DFT results

We ran r2SCAN on Mg diffusion along the (10-11)[1-210] symmetric tilt grain boundary in hcp Ru (remark: this method missed its lab check) and found that its ΔE_sub of Mg relative to the most stable Mg state there is 0.00 eV and its energy of substitutional Mg paired with an Ru-site vacancy, relative to the lowest-energy Mg state there is 1.53 eV.